{"formula": "Rb3TlI4", "sg": "R-3m", "xc": "r2SCAN+rVV10", "formation energy from the elements [eV per atom]": -1.46}